BaBrPSr (R3m, #160), (11-20) slab, 4.5 Å film by PBEsol -> ionization potential 3.25 eV
AgAuLa$_{2}$Si$_{2}$ (C2/m, #12) by MS1 -> calculated band-gap energy 0.00 eV